Simulation summary

We ran LAK on r2SCAN geometries on an O atom (bonded to 2 Ga and 1 Zn; 3.57 Å from the defect) at interstitial H (charge -1; as a hydroxyl; nearest metals Ga at 2.3 Å, Ga at 2.4 Å, Ga at 2.4 Å, Zn at 2.7 Å and Ga at 3.1 Å) in amorphous gallium zinc oxide with an atomic Ga:Zn ratio of 5:1 (remark: such values missed their lab check; a learned potential made the glass; metals trap two of the electrons; includes a lasting rearrangement of the glass) and found that its quadrupole coupling C_Q of ¹⁷O is 5.81 MHz.